First-principles data

NiMnSTe in R3m, isolated sheet, 2L by r2SCAN (remark: doubtful) → magnetic moment per atom 0.87 Bohr magnetons per atom
ZnHgCd2Te4 in Amm2, substitutional boron on the zinc site, site fraction 1/4 by MACE-MPA-0 (machine-learned potential) → ΔE_sub 3.15 eV
AlNaCs2F6 in Fm-3m, neutral missing fluorine atom, 40-atom host supercell, chemical potentials taken from the elemental phases by SevenNet-0 (machine-learned potential) → formation enthalpy 4.15 eV
MnCu4Se4(001) surface in I-42m, thickness t = 5.6 Å by BLYP (remark: doubtful: it includes the strain energy of another functional's geometry) → E_surf 0.38 J/m^2